## AcCuTeO₆ (space group P312), neutral O vacancy defect, 27-atom cell
r²SCAN results
remark: doubtful: two programs disagree under PBEsol
M_tot per cell: 4 Bohr magnetons
highest spin magnetic moment among all atomic sites: 1.035 Bohr magnetons

## weberite-type Na₂NiCrF₇, neutral F vacancy defect (next to 1 Cr and 1 Ni), 44-atom cell
r²SCAN results
remark: not the ground state
M_tot per cell: 19 Bohr magnetons
highest spin magnetic moment among all atomic sites: 2.566 Bohr magnetons

## anatase (TiO₂), Nb dopant on a Ti site, under -1% of biaxial strain in the (001) plane, 25% Nb
GGA-PBEsol results
remark: doubtful
M_tot per cell: 0.325 Bohr magnetons
highest spin magnetic moment among all atomic sites: 0.121 Bohr magnetons

## MgAl2O4 (space group Cmcm), Na substituting for Al, 8.33% Na
GGA-PBEsol results
M_tot per cell: 1.972 Bohr magnetons
highest spin magnetic moment among all atomic sites: 0.274 Bohr magnetons

## Sr2CoReO6 (space group P21/c), N substituting for O (site 1 of 3), 1 in 24
r²SCAN results
remark: not the ground state
M_tot per cell: 9 Bohr magnetons
highest spin magnetic moment among all atomic sites: 2.595 Bohr magnetons

## Li2CaPbCl6 (space group R3), neutral Pb-on-Li antisite (site 2 of 2), 30-atom cell
r²SCAN results
M_tot per cell: 1 Bohr magnetons
highest spin magnetic moment among all atomic sites: 0.256 Bohr magnetons

## InGa2AlSb4 (space group P-4m2), neutral Ga vacancy, 32-atom cell
r²SCAN results
remark: doubtful
M_tot per cell: 0.196 Bohr magnetons
highest spin magnetic moment among all atomic sites: 0.020 Bohr magnetons

## Ba₆ZrS₈ (space group Fm3̄m), P dopant on a S site (5-fold site), 1 in 16
r2SCAN+rVV10 results
M_tot per cell: 1 Bohr magnetons
highest spin magnetic moment among all atomic sites: 0.520 Bohr magnetons

## CaTiO3 (space group Imma), P substituting for O (4-fold site), 1 in 24
r²SCAN results
M_tot per cell: 1 Bohr magnetons
highest spin magnetic moment among all atomic sites: 0.425 Bohr magnetons

## Cd₂OS (space group P3m1), N dopant on an O site, 11.1% N
WC results
remark: doubtful
M_tot per cell: 0.199 Bohr magnetons
highest spin magnetic moment among all atomic sites: 0.015 Bohr magnetons

## Mg₂NiBr₆ (space group C2/m), S dopant on a Br site (next to 2 Mg and 1 Ni), 1 in 18
DFT-LDA results
M_tot per cell: 5 Bohr magnetons
highest spin magnetic moment among all atomic sites: 1.323 Bohr magnetons

## KCrS2 (space group R3m), Pb substituting for Cr, 1 in 7
r²SCAN results
M_tot per cell: 17 Bohr magnetons
highest spin magnetic moment among all atomic sites: 2.942 Bohr magnetons

## ordered In₀.₇₅Al₀.₂₅N (space group Pm), Hg dopant on an Al site (site 1 of 2), 1 in 4
DSH results
M_tot per cell: 1 Bohr magnetons
highest spin magnetic moment among all atomic sites: 0.466 Bohr magnetons

## AgZn₃GaS₅ (space group P1), In dopant on a Zn site (site 4 of 6), 1 in 12
GGA-PBEsol results
remark: doubtful: the moment doesn't fit the electron count, so bands are partly filled on this k-mesh
M_tot per cell: 0.889 Bohr magnetons
highest spin magnetic moment among all atomic sites: 0.191 Bohr magnetons

## Ga₂Al₂NP₃ (space group P3m1), neutral N-on-Al antisite (next to 4 P), 32-atom cell
DFT-LDA results
M_tot per cell: 0.000 Bohr magnetons
highest spin magnetic moment among all atomic sites: 0.000 Bohr magnetons

## rhombohedral As₂Te₃, Ta dopant on an As site, 1 in 14
r2SCAN+D3(BJ)-ATM results
M_tot per cell: 2 Bohr magnetons
highest spin magnetic moment among all atomic sites: 0.909 Bohr magnetons